DFT results

crystal & symmetry & case & functional & remark & result \\
\hline
niobium molybdenum silicide (Nb$_4$MoSi) & Cmmm, No. 65 & - & PET-OMat-S (machine-learned potential) & - & transverse speed of sound in a polycrystal 2.579 km/s; elastic Debye temperature 336.5 K \\
Ag2Zn3Al & R-3m & - & HSE06 & - & calculated band gap 0.00 eV \\
β-TiBr3 & P63/mcm & at 1 GPa & r2SCAN+D3(BJ) & doubtful: the k-mesh, or the interpolation on it, may be too coarse & density of states within about 0.2 eV of the Fermi level 0.737 states/eV per atom; spin polarisation near the Fermi level 59.44 %; largest spin moment on one atom 0.145 μB \\
mercury tin selenide (HgSnSe) & Cmme, No. 67 & biaxially strained by +2% in the (001) plane & HSE06 & - & density of states within about 0.2 eV of the Fermi level 0.084 states/eV per atom \\
indium aluminum zinc oxide (InAlZnO$_4$) & R3m, No. 160 & - & PBEsol & - & formation energy -2.11 eV/atom \\
Fe2Ga & I4/mcm & - & r2SCAN+rVV10 & - & formation energy 0.11 eV/atom \\
RbScGeCl6 & P312 & - & PBEsol & without LO-TO splitting & highest zone-center phonon frequency 305 cm-1 \\
TiNbAl intermetallic & P6$_3$/mmc, No. 194 & strained +1.2% in shear between [11$\bar{2}$0] and [1$\bar{1}$00] & r2SCAN & - & density of states within about 0.2 eV of the Fermi level 0.423 states/eV per atom; energy relative to the unstrained cell 0.650 meV/atom; shear stress 1.030 GPa \\
ordered Rb$_{0.5}$Na$_{0.5}$Mg$_{0.25}$Zn$_{0.75}$As & Fmm2, No. 42 & under 4.5 GPa pressure & r2SCAN & - & volume 22.1 Å³/atom \\
ZrTiGe2O8 & I-4 & - & PBEsol & - & static dielectric constant 26.1 \\
sodium cobalt oxide (Na$_2$CoO$_2$) & R$\bar{3}$m, No. 166 & - & PBEsol+DMFT & - & largest lasting moment of a d shell in the paramagnet 2.899 μB; largest instantaneous moment of a d shell 2.935 μB \\
ordered Mg$_{0.2}$Cd$_{0.6}$Zn$_{0.2}$Te & R3m, No. 160 & - & PET-OMat-S (machine-learned potential) & - & bulk modulus 35 GPa \\